Within r2SCAN, amorphous Al2O3 covered by crystalline CuRu, interfacial oxygen 2 nm⁻² (remark: a learned potential made the glass) is found to have a separated-electrode WF of 5.414 eV and an unrelaxed work of separation of 1.506 J m-2.

a Ge2Sb2Te5(0001) (P-3m1)/TbAsO4(100) (I4_1/amd) stack was studied in r²SCAN+rVV10, where its ideal work of separation (W_sep) equals 0.33 J m-2, its shortest nearest-neighbour distance across the interface equals 3.14 Å and its interface dipole equals -0.21 eV.

Within r²SCAN+rVV10, a HfO2(10-1) (P2_1/c)/TiAl(101) (P4/mmm) stack (remark: this method missed its lab check) is found to have a bulk-crystal DC dielectric constant of the film material in the thickness direction of 16.1 and a bulk high-frequency dielectric constant of the film material along the film normal of 4.43.

TaB2 on SiGe(110) was studied in r2SCAN, where its interfacial energy equals 1.02 J m-2.

Within r²SCAN+rVV10, a Co(110) (Fm-3m)/NiSi(001) (Pnma) stack is found to have an ideal work of separation (W_sep) of 4.08 J m-2, a shortest nearest-neighbour distance across the interface of 2.31 Å and a contact potential difference Φ(Co) − Φ(NiSi) of -0.17 eV.

Within HSE06, B in place of Si at the interface of TiN(111) on 4H-SiC(0001) (3.05×10¹⁴ per cm²) (remark: the cell has a built-in field; an idealized interface; the same calculation in r2SCAN failed its lab check on Si and Ge) is found to have an electron injection barrier at the contact of 2.82 eV and a hole barrier height of 0.31 eV.

Within r²SCAN with HSE06 band edges, a TiC/c-BN(110) Schottky junction (remark: this method failed its lab check) is found to have an n-SBH of 3.33 eV and a p-SBH of 2.45 eV.

Within HSE06 + spin-orbit coupling, the interface of In0.5625Al0.4375As with InAs, pseudomorphic on InP(001) is found to have a CBO (InAs relative to In0.5625Al0.4375As) of -0.612 eV, a VBO (In0.5625Al0.4375As relative to InAs) of -0.363 eV, a calculated band gap E_g of In0.5625Al0.4375As of 1.293 eV and a calculated band gap E_g of InAs of 0.319 eV.